Simulation summary

r2SCAN+rVV10 with HSE06 band edges predicts that Fm-3m Ag(111) on P-1 Mg2V2O7(010) (remark: this method failed a lab check: a barrier's change between two metals on one substrate) has an n-type barrier height of 0.512 eV and a p-type barrier height of 3.71 eV.
r2SCAN+rVV10 with HSE06 band edges gives LaVO4 (001) covered by PtSe2 (0001) (remark: this method failed a lab check: a barrier's change between two metals on one substrate) an n-type barrier height of 1.62 eV and a p-type barrier height of 3.50 eV.
r2SCAN+rVV10 with HSE06 band edges gives ZnCl2 (110) covered by Ag3Sn (001) (remark: this method failed a lab check: a barrier's change between two metals on one substrate) an n-type barrier height of 2.06 eV and a p-type barrier height of 3.51 eV.
r2SCAN+rVV10 with HSE06 band edges predicts that P-3m1 Sb2Te(0001) on P63/mmc MoSe2(0001) (remark: this method failed a lab check: a barrier's change between two metals on one substrate) has an n-type barrier height of 0.429 eV and a p-type barrier height of 0.972 eV.
r2SCAN+rVV10 with HSE06 band edges predicts that monolayer TiS3 on Ti3C2Cl2 (remark: this method failed a lab check: a barrier's change between two contacts, against spectra) has an n-type barrier height of 0.340 eV and a p-type barrier height of 0.775 eV.
r2SCAN+rVV10 with HSE06 band edges predicts that Ag3PO4 (110) covered by Ag (100) (remark: this method failed a lab check: a barrier's change between two metals on one substrate) has an n-type barrier height of 0.720 eV and a p-type barrier height of 1.05 eV.
r2SCAN+rVV10 with HSE06 band edges predicts that AgScSe2 (10-10) covered by TaO2 (100) (remark: this method failed a lab check: a barrier's change between two metals on one substrate) has an n-type barrier height of 0.182 eV and a p-type barrier height of 1.17 eV.
r2SCAN+rVV10 with HSE06 band edges gives LaNbO4 (010) covered by bcc W (110) (remark: this method failed a lab check: a barrier's change between two metals on one substrate) an n-type barrier height of 0.678 eV and a p-type barrier height of 4.58 eV.
r2SCAN+rVV10 with HSE06 band edges predicts that Ba2ZnN2 (001) covered by NiSb2 (101) (remark: this method failed a lab check: a barrier's change between two metals on one substrate) has an n-type barrier height of 0.959 eV and a p-type barrier height of 0.225 eV.
r2SCAN+rVV10 with HSE06 band edges gives CoF2 (100) covered by hexagonal NbN (10-11), lattice match 3 (remark: this method failed a lab check: a barrier's change between two metals on one substrate) an n-type barrier height of 1.84 eV and a p-type barrier height of 3.13 eV.
r2SCAN+rVV10 with HSE06 band edges predicts that the KCl (001)/Cu (111) interface has an n-type barrier height of 2.83 eV.
r2SCAN+rVV10 with HSE06 band edges predicts that LuNiSb (110) covered by LaZn (110) (remark: this method failed a lab check: a barrier's change between two metals on one substrate) has an n-type barrier height of 0.309 eV and a p-type barrier height of 0.0349 eV.
r2SCAN+rVV10 with HSE06 band edges gives monolayer α-In2Se3 (octahedral In down) on an Ag (100) electrode (remark: this method failed a lab check: a barrier's change between two contacts, against spectra) an n-type barrier height of -0.531 eV and a p-type barrier height of 2.07 eV.
r2SCAN+rVV10 with HSE06 band edges predicts that hexagonal MoS2 (0001) covered by HfN (100), lattice match 2 (remark: this method failed a lab check: a barrier's change between two metals on one substrate) has an n-type barrier height of 0.488 eV and a p-type barrier height of 0.958 eV.
r2SCAN with HSE06 band edges gives Gd on InP(001) (remark: this method failed a lab check: a barrier's change between two contacts on one III–V crystal; this method failed a lab check: a barrier's change between two nitrides or other such compounds on Si or Ge; 4f levels left out) an n-type barrier height of 0.111 eV and a p-type barrier height of 1.22 eV.
r2SCAN+rVV10 with HSE06 band edges predicts that Ba4As2O (001) covered by TmTl (110), lattice match 2 (remark: this method failed a lab check: a barrier's change between two metals on one substrate; 4f levels left out) has an n-type barrier height of -0.0618 eV and a p-type barrier height of 1.19 eV.
r2SCAN+rVV10 with HSE06 band edges gives hexagonal GaN (11-20) covered by HfW2 (100) (remark: this method failed a lab check: a barrier's change between two metals on one substrate) an n-type barrier height of 1.13 eV and a p-type barrier height of 2.07 eV.
r2SCAN+rVV10 with HSE06 band edges predicts that the SnO2-terminated BaSnO3 (001)/Cu3Au (111) interface has an n-type barrier height of 0.221 eV.
r2SCAN+rVV10 with HSE06 band edges gives LuPO4 (100) covered by TaP (101) (remark: this method failed a lab check: a barrier's change between two metals on one substrate) an n-type barrier height of 3.54 eV and a p-type barrier height of 4.75 eV.
r2SCAN+rVV10 with HSE06 band edges predicts that W(110) on ZrO2-ended BaZrO3(001) (cubic perovskite structure) has an n-type barrier height of 1.02 eV.
r2SCAN+rVV10 with HSE06 band edges gives the LaPO4 (010)/Cu (111) interface an n-type barrier height of 3.62 eV.
r2SCAN+rVV10 with HSE06 band edges gives MgCN2 (01-12) covered by Rh (100) (remark: this method failed a lab check: a barrier's change between two metals on one substrate) an n-type barrier height of 2.55 eV and a p-type barrier height of 2.48 eV.
r2SCAN with HSE06 band edges gives the interface between Ag and Cd2SeTe (001) (remark: this method failed a lab check: a barrier's change between two contacts on one III–V crystal; this method failed a lab check: a barrier's change between two nitrides or other such compounds on Si or Ge) an n-type barrier height of 0.0863 eV and a p-type barrier height of 1.01 eV.
r2SCAN+rVV10 with HSE06 band edges gives TiS2 (0001) covered by Ta (111) (remark: this method failed a lab check: a barrier's change between two metals on one substrate) an n-type barrier height of 0.247 eV and a p-type barrier height of 0.367 eV.
r2SCAN+rVV10 with HSE06 band edges predicts that KNbO3 (100) covered by Fe (100), lattice match 2 (remark: this method failed a lab check: a barrier's change between two metals on one substrate) has an n-type barrier height of -0.0137 eV and a p-type barrier height of 3.30 eV.
r2SCAN+rVV10 with HSE06 band edges predicts that Im-3m Nb(100) on P63/mmc InGaO3(10-12) (remark: this method failed a lab check: a barrier's change between two metals on one substrate) has an n-type barrier height of -0.233 eV and a p-type barrier height of 3.53 eV.
r2SCAN with HSE06 band edges gives the interface between ErSb and BeTe (110) (remark: this method failed a lab check: a barrier's change between two contacts on one III–V crystal; this method failed a lab check: a barrier's change between two nitrides or other such compounds on Si or Ge; 4f levels left out) an n-type barrier height of 2.08 eV and a p-type barrier height of 0.329 eV.
r2SCAN+rVV10 with HSE06 band edges predicts that Gd2Ti2O7 (100) covered by Cu (100) (remark: this method failed a lab check: a barrier's change between two metals on one substrate; 4f levels left out) has an n-type barrier height of 1.37 eV and a p-type barrier height of 3.12 eV.
r2SCAN+rVV10 with HSE06 band edges predicts that P63/mmc Ti2InN(0001) on Amm2 KNbO3(010) (remark: this method failed a lab check: a barrier's change between two metals on one substrate) has an n-type barrier height of -0.149 eV and a p-type barrier height of 3.44 eV.
r2SCAN+rVV10 with HSE06 band edges gives YOF (0001) covered by Cr2AlC (0001) (remark: this method failed a lab check: a barrier's change between two metals on one substrate) an n-type barrier height of 2.17 eV and a p-type barrier height of 4.49 eV.
r2SCAN+rVV10 with HSE06 band edges gives CsICl2 (0001) covered by Al (111), lattice match 4 (remark: this method failed a lab check: a barrier's change between two metals on one substrate) an n-type barrier height of 1.58 eV and a p-type barrier height of 1.63 eV.
r2SCAN+rVV10 with HSE06 band edges predicts that P42/mnm RuO2(110) on I-42m Ag2BaGeS4(001) (remark: this method failed a lab check: a barrier's change between two metals on one substrate) has an n-type barrier height of 1.29 eV and a p-type barrier height of 0.337 eV.